First-principles data

iridium monosilicide in Pnma, Sn$_\text{Si}$ center / RPBE on r2SCAN geometries (remark: not checked against measurements) / Sn impurity formation energy, referenced to bulk Sn and bulk Si: 1.43 eV
elemental silicon, Ni$_\text{i}$-S$_\text{Si}$ complex, charge 0 / DFT-r2SCAN (remark: such values missed their lab check; one k-point can split like atoms by about 0.3 eV; the frozen core may make Si's shifts 10 to 20% too large) / initial-state E$_B$(defective) − E$_B$(pristine) for Si 2p, averaged over 2 atoms 2.2 Å from the defect center: 0.68 eV / initial-state shift in Si 2p core-electron binding energy (ΔCEBE) from its perfect-crystal value, for a single atom 2.6 Å from the defect center: -0.54 eV / initial-state shift in Si 2p core-electron binding energy (ΔCEBE) from its perfect-crystal value, for a single atom 2.9 Å from the defect center: 0.67 eV / initial-state E$_B$(defective) − E$_B$(pristine) for Si 2p, averaged over 2 atoms 3.4 Å from the defect center: 0.21 eV / initial-state E$_B$(defective) − E$_B$(pristine) for Si 2p, averaged over 2 atoms 3.6 Å from the defect center: 0.01 eV / initial-state Si 2p core-level binding-energy shift relative to the perfect crystal (single atom 4.0 Å from the defect center, lower value of the 2 inequivalent sites at that distance): -0.35 eV
individual Nb adatom on the Ru(0001) slab with all fcc sites occupied by H atoms / rev-vdW-DF2 (remark: the same calculation in r2SCAN+rVV10 missed its lab check on metal adatoms; the adatom is metastable, as it's lower once it enters or rearranges the surface) / adsorption energy relative to the free atom (negative = bound): -5.357 eV
indium monophosphide, O$_\text{P}$-O$_\text{P}$ complex, charge +1, spin 1/2, about Cs symmetry, nucleus: In with 1 O at 2.43 Å and 2 P at 2.62 Å, with the most spin / PBEsol on HSE06 geometries (remark: this charge is never the stable one) / Voronoi atomic spin population ρ: 0.275 electrons
SiH$_2$I on Si-precovered (8.9 nm⁻²), Si-terminated Mo$_3$Si(110), 1.35 nm² cell / RPBE//rev-vdW-DF2 (remark: the same calculation in rev-vdW-DF2 missed its lab check on clean surfaces; an adsorbed state may be short-lived; the clean surface was searched harder than the layer) / adsorption energy penalty vs. the clean surface (positive = weaker binding): 0.42 eV
Al-for-Ge substitution in suspended single-layer GeS with puckered (phosphorene-like) structure / rev-vdW-DF2 (remark: a lower bound, as the guest's own compounds aren't counted; not checked against measurements) / energy of formation when neutral, germanium-rich, taking aluminum from its fcc crystal: -0.56 eV / energy of formation when neutral, sulfur-rich, taking aluminum from its fcc crystal: -1.02 eV
molybdenum hemicarbide in Pbcn, Sb in solid solution, rich limits set by the pure elements or spontaneous vacancies, ignoring other compounds / RPBE on r2SCAN geometries (remark: the same calculation in r2SCAN missed its lab check; this route is in doubt) / activation energy for Mo-vacancy-mediated diffusion at equilibrium under Mo-rich conditions, referenced to the most stable site: 4.46 eV / C-rich equilibrium activation enthalpy of diffusion via V_Mo, with its most stable site as the zero of energy: 4.18 eV
bare Ge(100), with buckled dimers (p(2×2)), one impact of a neutral 15 eV Ar atom, incident along the normal, aimed at a point 0.1 Å from the highest Ge atom, on a line that passes 0.10 Å from Ge at the top and 1.87 Å from Ge 1.6 Å below the top, slab at 0 K / r2SCAN molecular dynamics (remark: not checked against measurements; the slab is thin for this impact; one trajectory, not a mean) / final translational energy E$_f$ of scattered Ar: 0.96 eV / Ar energy retention on reflection: 6.4 % / off-normal exit angle of the reflected Ar projectile: 18 deg / θ$_{scat}$ of reflected Ar (measured from the incident direction): 162 deg
SiBrI$_3$(ads) → SiBrI$_2$(ads) + I(ads) on clean Si-terminated ZrSi$_2$(021), axes c < a < b / harmonic transition-state theory on optB88-vdW//rev-vdW-DF2 (remark: the same calculation in rev-vdW-DF2 missed its lab check on barriers; an adsorbed state has a lower form, perhaps behind a barrier; no saddle, as the path falls straight to the products) / log10 of the forward rate constant in s⁻¹ at 200 °C: 12.6 / log10 of the forward rate constant in s⁻¹ at 300 °C: 12.5 / log10 of the forward rate constant in s⁻¹ at 400 °C: 12.4
H interstitial in amorphous In-Sn-Zn-O (In:Sn:Zn = 1:1:1), 150-atom sample no. 6, Fermi level at the conduction band minimum, against ½H2 / DFT-r2SCAN (remark: a learned potential made the glass; not checked against measurements) / formation energy of the most favorable site in the +1 charge state: -1.47 eV / E$_{form}$ at the most stable site (q = -1, hydride only for q = -1): 1.40 eV
amorphous In-Zn oxide (In:Zn = 2:1), O atom (bonded to 4 In; 3.26 Å from the defect) at an O vacancy with one H 4.4 Å away (charge -1; as H on metal; the missing O was bonded to 2 In and 2 Zn; the metals nearest to the vacant site are In at 1.8 Å, In at 2.0 Å, Zn at 2.2 Å, Zn at 3.2 Å and In at 3.5 Å) / HSE06 on r2SCAN geometries (remark: such values missed their lab check; a learned potential made the glass; the structure isn't a minimum in HSE06; it may ionize in a larger cell; metals trap two of the electrons, and in HSE06 such forms are almost never as stable as charge +1) / electric quadrupole coupling constant C_Q of the O-17 nucleus: -2.40 MHz
amorphous In-Ga oxide (In:Ga = 3:1), O atom (neighbours Ga at 1.98 Å (which has 5 O), Ga at 2.03 Å (5 O), In at 2.22 Å (6 O), In at 2.24 Å (6 O)), defect-free, quenched sample 7, 1 eV broadening, energy scale calibrated to ZnO's measured peak / r2SCAN with half a core hole (remark: such values missed their lab check; a learned potential made the glass) / O K-edge absorption threshold (taken at a cross-section of 0.25 Mb): 531.87 eV / O K-edge XAS centroid (528–548 eV): 538.81 eV / oxygen K-edge absorption peak energy (1st of 3 peaks): 534.0 eV / absorption peak position E$_{peak}$ at the O K edge (peak 2 of 3): 536.6 eV / O K-edge photoabsorption peak location (no. 3 of 3): 540.8 eV